Computed values

Task: estimate the PBEsol result for tetragonal AsGaO4 (I-4) (same cell size and shape as GaVO4) (remark: doubtful).
Answer: mean distance from the As site to its 4 nearest neighbours 1.712 Å

Task: estimate the r2SCAN result for monoclinic As3GaIn3Sb (Pm).
Answer: mean distance from the As site to its 4 nearest neighbours 2.625 Å

Task: estimate the r2SCAN result for monoclinic AsCdClO2 (P2_1/m).
Answer: mean distance from the As site to its 4 nearest neighbours 1.942 Å

Task: estimate the r2SCAN result for InGa3P2As2 (Pm).
Answer: mean distance from the As site to its 4 nearest neighbours 2.498 Å

Q: What does HSE06 give for monoclinic AsNaSe3 (C2/m)?
A: The mean distance from the As site to its 4 nearest neighbours is 2.349 Å.

Q: What does HSE06 give for monoclinic AlAsO4 (P2_1)?
A: The mean distance from the As site to its 4 nearest neighbours is 1.664 Å.

Q: What does HSE06 give for monoclinic AsO4Ta (Cm)?
A: The mean distance from the As site to its 4 nearest neighbours is 1.946 Å.

Task: estimate the PBEsol result for monoclinic AsBr2Cd3Cl (Pm).
Answer: mean distance from the As site to its 4 nearest neighbours 2.536 Å

Task: estimate the r2SCAN result for InGa2AlN2As2 (Pm).
Answer: mean distance from the As site to its 4 nearest neighbours 2.430 Å

Q: What does r2SCAN give for InGa2As3 (C2/m)?
A: The mean distance from the As site to its 4 nearest neighbours is 2.515 Å.